Q: What does ωB97M-V/SMD//B3LYP-D4 give for H2O2/NH3 oxidation of the Ge-Ge bond in GeH(GeH3)2-GeH3, a cluster model of germanium, in water (3 extra explicit H2O, preassociated etchant at 1 mol/L, concerted oxidation) (remark: this method missed its lab check)?
A: The electronic energy of the reactant complex relative to the isolated reactants is -32.0 kJ/mol, the electronic energy of the transition state relative to the separated reactants (2 Ge-O bonds form, Ge-Ge breaks and O-O breaks) is 86.0 kJ/mol and the E_el(product complex) − E_el(separated reactants) is -375.4 kJ/mol.